Computed values

compound & space group & case & method & remark & result \\
\hline
ordered Sn$_{0.125}$Ge$_{0.125}$Si$_{0.75}$ & P$\bar{4}$2m & Sb$_\text{Ge}$ defect, substituted fraction x = 1/4 & LDA & - & calculated HOMO-LUMO gap 0.000 eV \\
In3GaN4 & Pm & Al substituting for Ga, 1 in 4 & optB88-vdW & - & calculated HOMO-LUMO gap 0.175 eV \\
Sb4S3Te3 & P-1 & - & GGA-PBEsol & - & calculated HOMO-LUMO gap 0.059 eV \\
Se & P3$_{1}$21 & Br$_\text{Se}$ defect, dopant: Br, 11.1% & LDA & - & calculated HOMO-LUMO gap 0.000 eV \\
AlGaInSb$_{3}$ & P3m1 & at a (0001) biaxial strain of +1%, indices referred to the ordered structure's axes & GGA-PBE & - & calculated HOMO-LUMO gap 0.000 eV \\
Sn$_{4}$PbTe$_{5}$ & I4/mmm & Sb$_\text{Sn}$ defect (site 2 of 2), dopant: Sb, 25% & LDA & - & calculated HOMO-LUMO gap 0.000 eV \\
Bi$_{4}$Sb$_{2}$Te$_{9}$ & P$\bar{1}$ & - & rVV10 & - & calculated HOMO-LUMO gap 0.139 eV \\
ordered MoSSe$_{0.5}$Te$_{0.5}$ & P3m1 & neutral V$_\text{S}$ defect (site 2 of 2), 24-site supercell & HSE & doubtful: the moment doesn't fit the electron count, so bands are partly filled on this k-mesh & calculated HOMO-LUMO gap 0.000 eV; total magnetic moment per cell 0.501 μ_B; maximum spin magnetic moment on a single atom 0.155 μ_B \\
ordered Sn$_{0.8}$Ge$_{0.2}$Se$_{0.2}$Te$_{0.8}$ & Cm & - & RPBE & - & calculated HOMO-LUMO gap 0.168 eV \\
NbFeSb & F-43m & Zr substituting for Nb, 25% Zr & LAK & - & calculated HOMO-LUMO gap 0.000 eV \\
rutile MgF2 & P42/mnm & neutral H interstitial, 24-atom cell & SCAN & - & calculated HOMO-LUMO gap 3.232 eV \\
ordered Ge$_{0.75}$Si$_{0.25}$ & P3m1 & Al$_\text{Ge}$ defect (site 5 of 9), substituted fraction x = 1/27 & GFN1-xTB (tight binding) & - & calculated HOMO-LUMO gap 0.000 eV \\